Computed values

Within RPBE at r²SCAN's lattice, a pair made of an O self-interstitial and Ga incorporated on the In sublattice (O_{i}–Ga_{In}) in bixbyite indium oxide (charge +2, C1 symmetry, local vibrational mode: the 2nd highest of 2, an asymmetric O-O-O stretch) (remark: its lab check passed, but had no case like this) is found to have a harmonic wavenumber of 629 1/cm. gaseous BrNO⁻ (doublet, in loosely held pieces, anion of: nitrosyl bromide) was studied in ωB97X-D3(BJ), where its harmonic frequency ω_1 (of 3 modes, lowest first) equals 79 1/cm, its harmonic frequency ω_2 (of 3 modes, lowest first) equals 166 1/cm and its harmonic frequency ω_3 (of 3 modes, lowest first) equals 1962 1/cm. gaseous SbI2⁻ (triplet, anion of: antimony diiodide) was studied in ωB97X-D3(BJ) (remark: a ground state's spin is unsure), where its harmonic frequency ω_1 (of 4 modes, lowest first) equals 10 1/cm, its harmonic frequency ω_2 (of 4 modes, lowest first) equals 23 1/cm, its harmonic frequency ω_3 (of 4 modes, lowest first) equals 116 1/cm and its harmonic frequency ω_4 (of 4 modes, lowest first) equals 130 1/cm. The band of the bend of NH bonded to three Al (the higher in wavenumber of 2 such; 2 modes per cell) at the reacting site before the step N-H* + HfCl4 → N-HfCl3* + HCl on (NH2 + H)/AlN(10-10) at full coverage (one NH2 atop each surface Al, one H atop each surface N) (0.9 nm² per periodic cell) was studied in rev-vdW-DF2, where its mean harmonic wavenumber weighted by IR intensity equals 992 1/cm.